| Formula | Case | Method | Remark | Electric quadrupole interaction constant C_Q(⁶⁷Zn) [MHz] |
|---|---|---|---|---|
| amorphous InGaZnO4 of low density (5.53 g/cm³) | Zn atom (bonded to 5 O; 3.82 Å from the defect) at an O vacancy (charge 0; the missing O was bonded to 2 In and 1 Ga; nearest metals In at 1.5 Å, Ga at 1.7 Å, In at 2.5 Å, Zn at 3.2 Å and In at 3.5 Å) | LAK on r²SCAN geometries | such values missed their lab check; a learned potential made the glass | 23.1 |